DFT results

Task: estimate the RPA@r2SCAN result for the Mo-W-Pt compound MoWPt4 (P6/mmm, hexagonal).
Answer: formation energy referenced to the P6/mmm phases of MoPt2 and WPt2 7.568 meV per atom